DFT results

[r2SCAN meta-GGA] Ti5TaC5 [Cm], slab: large (remark: −2.49 eV on another face): F adsorption energy (r2SCAN) = -2.25 eV